Calculated properties

- Zr4TiIn5 (space group P4/mmm), (110) surface, 8.7 Å film: DFT-HSE06 average DOS within approximately ±0.2 eV of the Fermi level 0.768 states/eV per atom
- Sc4TiAs5, (100) surface slab, approximately 8 Å thick, {310} in cubic notation, with magnesium replacing the outermost scandium: HSE12s average DOS within approximately ±0.2 eV of the Fermi level 0.067 states/eV per atom
- HfNb6Mo2, (001) film, about 9 Å thick (on the ordered crystal's own axes), with Ta for the outermost Nb: DFT-HSE06 average DOS within approximately ±0.2 eV of the Fermi level 0.694 states/eV per atom
- LaIrAl3(100) slab (space group I4mm), d_slab = 6.4 Å: DFT-r2SCAN average DOS within approximately ±0.2 eV of the Fermi level 0.663 states/eV per atom
- Nb4Ir5Zn(101) slab (space group P4/mmm), d_slab = 8.5 Å: DFT-HSE06 average DOS within approximately ±0.2 eV of the Fermi level 0.607 states/eV per atom
- CoNi3 (space group R-3m): DFT-r2SCAN average DOS within approximately ±0.2 eV of the Fermi level 1.066 states/eV per atom, Fermi velocity averaged over the Fermi surface 3.451 10⁵ m/s, electron spin polarization in an energy window around EF -73.85 %, highest spin magnetic moment among all atomic sites 1.954 μB; vs expt.: CoNi3 (Fm-3m): ordered moment = 1.9 μB (for Co, neutron diffraction)
- NbMo2Se6 (space group Cm), sheet, 1 layer: HSE06+D3(BJ) average DOS within approximately ±0.2 eV of the Fermi level 0.347 states/eV per atom
- V2IrC (space group P63/mmc): v2-sregTM average DOS within approximately ±0.2 eV of the Fermi level 0.604 states/eV per atom